First-principles data

crystal  space group  system  method  remark  result
pristine Cu(111)  -  reaction [C2H3O2]* + AlMe2(OiPr) → Me* + [C2H3O2]AlMe(OiPr)* (AlMe2(OiPr) = isopropoxodimethylaluminium) at a full inhibitor layer of acetic acid (bound by AcOH → C2H3O2* + ½ H2; 6.7 per nm²), 1.48 nm² of surface per supercell  rev-vdW-DF2//r²SCAN+rVV10  not checked against measurements; a chelated product may be lower  final-state energy with products adsorbed, relative to reactants at infinite separation -1.79 eV
self-trapped holes (a peroxide at charge +2) in amorphous In-Zn oxide (In:Zn = 1:2)  -  on atoms within a few Å of an O site at the top of the valence band, originally bonded to Zn at 1.92 Å, Zn at 1.94 Å, In at 2.09 Å, Zn at 2.10 Å  HSE06  a learned potential made the glass; not checked against measurements, and a related check on crystals missed; one site in one model  (2+/0) thermodynamic transition level below the conduction band edge 1.44 eV; (2+/0) thermodynamic transition level above the valence band edge 0.58 eV
perovskite polymorph of LaLuO3  -  (001) film, +2% epitaxial strain, P21/m structure, pseudocubic cell with a ≤ b  LDA  the same calculation in r2SCAN+rVV10 missed its lab check; r2SCAN+rVV10 missed a lab check of how strain shifts anatase's soft mode  frequency of the soft mode polarized along a 79 1/cm; soft-mode wavenumber along b 73 1/cm; c-axis soft-mode frequency 128 1/cm; soft-mode dielectric strength normalised to the sum over all polar phonons (E ∥ a) 0.13; soft-mode fraction of the ionic dielectric tensor component ε_ion,bb 0.18; soft-mode dielectric strength normalised to the sum over all polar phonons (E ∥ c) 0.21
[SnCl(OH)3(H2O)2] in aqueous solution  -  distorted octahedral, S = 0  B3LYP-D4/C-PCM with no outer waters  -  Sn–Cl bond length 2.440 angstrom; shortest bond distance r(Sn–OH) 2.016 angstrom; length of the longest tin–hydroxide bond 2.028 angstrom; min. Sn–water bond length 2.265 angstrom; longest Sn–O(aqua) distance 2.300 angstrom
β polymorph of Ga2O3 (C2/m) with 9.5×10²⁰ aluminum atoms per cm³ in place of 2.5% of its gallium atoms  -  ordered neutral dopants, site CN = 6 (O neighbors), undoped-host lattice (r2SCAN), site sym. m, w/o SOC  TASK on r²SCAN geometries  the same calculation in HSE06 missed its lab check; another form is close in energy, and other methods may prefer it  calculated doping-induced change in the separation of the host-like conduction and valence band edges 0.017 eV
gas-phase reaction Al(N(CH3)2)2(dmap) → Al(N(CH3)2)(dmap) + N(CH3)2  -  dmap: 1-dimethylamino-2-propoxide  optB88-vdW//PBE0-D3(BJ)  not checked against measurements  ΔH_298K of reaction 371.4 kJ mol⁻¹
*CHCCHCHCC → *CCCHCHCC + *H over Mo(111)  -  -  r²SCAN+rVV10//rev-vdW-DF2  the same calculation in rev-vdW-DF2 missed its lab check  forward activation barrier from the adsorbed reactant 0.54 eV
vacancy-compensated Si-doped rocksalt AlN (Si on 12.5% and vacancies on 4.17% of all cation sites)  -  fully relaxed, single Al40Si6N48 SQS  LDA  not checked against measurements  lattice parameter a 3.991 angstrom
gas-phase reaction SbH2(NEt2) → SbH2(NHEt) + C2H4  -  -  CCSD(T)//PBE0-D3(BJ)  not checked against measurements  ΔH‡_298K for a single step 253.9 kJ mol⁻¹
TaSi2  P6222  dissolved W, rich limits set by the pure elements or spontaneous vacancies, ignoring other compounds  optB86b-vdW on r²SCAN geometries  the same calculation in r2SCAN missed its lab check; this route is in doubt  Q (V_Ta mechanism, equilibrium, Ta-rich, from the most stable site) 8.52 eV; activation energy for Ta-vacancy-mediated diffusion at equilibrium under Si-rich conditions, referenced to the most stable site 7.15 eV
hexagonal lanthanum sesquioxide  #164  zinc in an interstitial position (Zn(i))  DD-RSH-CAM  a lower state may be missing; a further charge may be stable; this method missed its lab check  maximum stable charge state 2 e
gas-phase dissociation Mg(OH)(OEt) → Mg(OH) + OEt  -  -  r²SCAN-D4//ωB97X-D3(BJ)  not checked against measurements; a structure keeps a stray imaginary mode  D_0 3.74 eV